[HSE06 on r2SCAN geometries] InGaZnO4 with an amorphous structure, Zn atom (bonded to 3 O and 1 H; to 4 O without the defect; 1.57 Å from the defect) at an O vacancy holding one H (charge -1; as H on metal; the missing O was bonded to 2 Ga and 1 Zn; nearest metals Zn at 1.6 Å, Ga at 1.8 Å, Ga at 1.9 Å, Zn at 3.2 Å and In at 3.3 Å) (remark: such values missed their lab check; a learned potential made the glass; it may ionize in a larger cell; metals trap two of the electrons, and in HSE06 such forms are almost never as stable as charge +1): nuclear quadrupole coupling constant C_Q of ⁶⁷Zn = 18.8 MHz